When Fe-doped m-Hf$_{0.5}$Zr$_{0.5}$O$_2$ (P21/c), 12.5 cat% Fe, with 3.12% compensating O vacancies (σ = 0, single SQS configuration, Hf$_{14}$Zr$_{14}$Fe$_4$O$_{62}$) is calculated with DFT (LDA) (remark: the gap is narrow, which makes responses unsure), the ε$_r$^S (static, mean) is 19.5, the lowest principal static dielectric constant at constant strain is 16.5, the intermediate principal clamped static permittivity ε^S is 19.8 and the highest principal static relative permittivity at constant strain is 22.1.
We ran r2SCAN+rVV10 on tetragonal (P42/nmc) HfO2 with Si on 6.25% of the cation sites (clamped to the polar phase's (111) plane at -3% biaxial strain, in its own lowest orientation, one quasi-random Hf30Si2O64 cell) (remark: this method missed its lab check; the tetragonal cell is distorted, and is tetragonal only on average) and found that its ε$_r$^S (static, mean) is 21.3, its static permittivity normal to the film at fixed strain, with its fourfold axis at about 55° to the film's normal is 19.3, its lowest principal static dielectric constant at constant strain is 17.2, its intermediate principal clamped static permittivity ε^S is 19.6 and its highest principal static relative permittivity at constant strain is 27.0.
When tetragonal Hf$_{0.5}$Zr$_{0.5}$O$_2$:La,Ta (P42/nmc, 6.25% La and 6.25% Ta relative to all cations) (polar-phase (001) in-plane lattice, ε$_∥$ = 0%, this phase in its lowest-energy epitaxial orientation, single quasirandom Hf$_{14}$Zr$_{14}$La$_2$Ta$_2$O$_{64}$ supercell) is calculated with DFT (LDA) (remark: the same calculation in r2SCAN+rVV10 missed its lab check), the ε$_r$^S (static, mean) is 50.6, the static permittivity normal to the film at fixed strain, with its fourfold axis in the film's plane is 52.3, the lowest principal static dielectric constant at constant strain is 21.5, the intermediate principal clamped static permittivity ε^S is 49.6 and the highest principal static relative permittivity at constant strain is 80.8.
When monoclinic (P21/c) ZrO2 with Al on 6.25% of the cation sites, compensating vacancies on 1.56% of the O sites and uncompensated vacancies on 3.12% of the O sites (stress-free, one quasi-random Zr30Al2O61 cell) is calculated with DFT (r2SCAN) (remark: not checked against measurements), the ε$_r$^S (static, mean) is 19.4, the average ion-clamped dielectric constant ε$_∞$ is 5.25, the lowest principal static dielectric constant at constant strain is 16.1, the intermediate principal clamped static permittivity ε^S is 20.1 and the highest principal static relative permittivity at constant strain is 22.2.